Computed values

orthorhombic TiNb₂WP₄ (Pmm2, #25); r²SCAN; density of states within about 0.2 eV of the Fermi level 0.269 states/eV per atom